Computed values

Compound, System, Method, Remark, "Δ(E_vac − E_VBM) relative to the bare film (bulk VBM, mean of the two faces) [eV]"
"substrate-free Hf0.5Zr0.5O2 film with a thickness of 8 cation layers, cut parallel to the (010) plane of the polar Pca21 crystal", "polar axis c, Hf and Zr in alternate planes, with 2 H2O taken up on each face per 27 Å² cell", r2SCAN+rVV10, not checked against measurements; sensitive to the arrangement of H, -0.48
a free-standing (101) film of 8 cation layers cut from polar orthorhombic (Pca21) HfO2, "polar axis c, with 1 × (O added as a peroxide) on each face per 36 Å² cell", r2SCAN+rVV10, not checked against measurements; the bare film is only metastable; it may have no barrier to the lower form; only metastable, 0.84